DFT results

r²SCAN with HSE06 band edges gives N incorporated on the O sublattice in sodium orthogermanate (Na4GeO4) (P-1, No. 2) (site 2i at 0.35 0.85 0.93) a zero-phonon line for hole capture in charge state -1 of 3.17 eV, a lattice reorganization energy λ (h⁺ capture, initial q = -1) of 1.03 eV, an average phonon energy ⟨ħω⟩ for hole trapping at a defect of charge -1 of 57 meV, a Huang–Rhys factor (lower bound) for hole capture in the -1 charge state of 18.1, a classical activation energy for non-radiative capture of a hole by the defect with charge -1 of 1.12 eV and a peak emission energy E_em for hole capture at charge -1 (if radiative) of 2.15 eV.